{"compound": "amorphous SiO2 with 4.1 OH/nm²", "system": "gain peak (mostly the Si-O stretch of OH bonded to Si) in the infrared difference spectrum (after less before, reacting groups only, field normal to the surface, 20 cm-1 line width) of the step O-H* + SiH3(NiPr2) → O-SiH3* + HNiPr2, 1.5 nm² surface cell", "method": "r²SCAN+rVV10", "remark": "such values missed their lab check in r2SCAN+rVV10; one small patch, and a learned potential made the glass; the product may have lower forms", "harmonic vibrational frequency [cm^-1]": 1052}
{"compound": "the reaction WF6(g) + 3/2 SiH4(g) → W(s) + 3/2 SiF4(g) + 3 H2(g)", "method": "rev-vdW-DF2", "remark": "this method missed its lab check, putting depositions too far uphill", "ΔE_elec of reaction [eV]": -4.97, "ΔrG at 200 °C, pi = 1 bar for every gas [eV]": -6.04, "ΔrG at 300 °C, pi = 1 bar for every gas [eV]": -6.25, "ΔrG at 400 °C, pi = 1 bar for every gas [eV]": -6.46}
{"compound": "amorphous HfO2 with 6.7 OH/nm²", "system": "loss peak (mostly the O-H stretch of hydrogen-bonded OH bonded to two Hf) in the infrared difference spectrum (after less before, reacting groups only, field normal to the surface, 20 cm-1 line width) of the step O-HfCl3* + H2O → O-HfCl2(OH)* + HCl (earlier: HfCl4 binds at O-H and loses Cl as HCl), 1.2 nm² surface cell", "method": "r²SCAN+rVV10", "remark": "such values missed their lab check in r2SCAN+rVV10; one small patch, and a learned potential made the glass; the product may have lower forms", "harmonic vibrational frequency [cm^-1]": 2540}
{"compound": "gaseous Hf(OMe)4(NMe3)", "system": "name: tetramethoxo(trimethylamine)hafnium", "method": "G0W0@ωB97X-D3(BJ)//ωB97X-D3(BJ)", "remark": "not checked against measurements", "IE of occupied level 13, numbered from the top with degenerate levels merged [eV]": 15.2, "IE of occupied level 14, numbered from the top with degenerate levels merged [eV]": 15.2, "IE of occupied level 15, numbered from the top with degenerate levels merged [eV]": 16.3, "IE of occupied level 16, numbered from the top with degenerate levels merged [eV]": 16.8, "IE of occupied level 17, numbered from the top with degenerate levels merged [eV]": 20.1, "IE of occupied level 18, numbered from the top with degenerate levels merged [eV]": 21.4}
{"compound": "TiSi2", "space_group": "Fddd, No. 70", "system": "C54 structure, axes b < a < c, uniaxial compression along [100], other stresses relaxed", "method": "DFT-r2SCAN", "remark": "past the first instability in r2SCAN", "separation r(Si–Si) of the neighboring atoms pulled apart most under compression to 12% strain [Å]": 2.530, "separation r(Si–Si) of the neighboring atoms pulled apart most under compression to 14% strain [Å]": 2.540, "separation r(Si–Si) of the neighboring atoms pulled apart most under compression to 14.8% strain [Å]": 2.552, "separation r(Si–Si) of the neighboring atoms pulled apart most under compression to 15% strain [Å]": 2.559}
{"compound": "Al2O3 on the As-terminated (001) face of In0.5Ga0.5As", "system": "Al atom (bonded to 1 F at 1.78 Å and 4 O at 1.79 to 2.04 Å; bonded to the added F; 2.8 Å into the amorphous Al2O3 from the interface) at a regular As-As bond with added F (charge -1; 0.2 Å into the In0.5Ga0.5As from the interface) in a stack", "method": "r²SCAN ΔSCF on HSE06 geometries", "remark": "atoms' shifts narrowly missed their lab check; one small model of the interface; the alloy is an ordered stand-in; the passivant doesn't stay bonded at the defect; the frozen core made Al's shifts 12% off in test molecules", "Al 2p binding energy shift with respect to the same atom without the defect [eV]": -0.41}
{"compound": "clean (0001) surface of ruthenium", "system": "band of the C-C stretch of CH bonded to two C and Ru (mixed with the bend of CH bonded to two C and Ru; the 2nd highest in wavenumber of 4 such; one mode per cell) at the reacting site after the step C5H5* → C5H4* + H* (earlier: Cp is adsorbed alone), 1.0 nm² surface cell", "method": "r²SCAN+rVV10", "remark": "such values missed their lab check in r2SCAN+rVV10; the product may have lower forms", "harmonic vibrational frequency [cm^-1]": 1087}
{"compound": "the reaction Ir(EtCp)(cod)* → Ir(cyclo[CCH2CH2CHCHCH2CH2CH])(EtCp)* + H* on Ir(211) precovered with 7.7 NH per nm²", "system": "1.82 nm² cell, cod: 1,5-cyclooctadiene", "method": "rev-vdW-DF2", "remark": "this method missed its lab check on clean surfaces' barriers; an adsorbed state may be short-lived", "barrier height from the adsorbed reactant to the transition state [eV]": 0.99}